InGaZnO4 in the amorphous phase, O atom (bonded to 1 Ga and 3 Zn; 2.44 Å from the defect) at an O vacancy holding one H (charge -1; as H on metal; the missing O was bonded to 3 In and 1 Zn; nearest metals Zn at 1.5 Å, Zn at 1.7 Å, Zn at 1.8 Å, Zn at 2.4 Å and Zn at 3.2 Å) by LAK on r2SCAN geometries (remark: such values missed their lab check; a learned potential made the glass; metals trap two of the electrons, and in HSE06 such forms are almost never as stable as charge +1; includes a lasting rearrangement of the glass) → quadrupole coupling C_Q of ¹⁷O 3.23 MHz